Compound, System, Method, H–O distance (bond formed in the reaction) [Å], MBO(H–O) for the bond formed during the reaction
transition state of the gas-phase protolysis Ir(hfac)(CO)2 + HI → IrI(CO)2 + Hhfac, "singlet path, step 2 of 2; Hhfac: hexafluoroacetylacetone (enol), hfac: hexafluoroacetylacetonate", ωB97X-D3(BJ), 1.88, 0.03